Computed values

Formula & Symmetry & Method & Fröhlich α (holes) & Stabilisation energy of the hole polaron [meV] & Effective LO phonon energy ħω_LO [meV] \\
\hline
BaCaPtO3 & C2/m & r2SCAN meta-GGA & 3.43 & 155 & 42 \\